A P_S center (site 6 of 6) in TaSn4S6Se4 [P3m1] (1 in 18) was studied in HSE06+D3(BJ), where its substitutional energy equals 2.34 eV.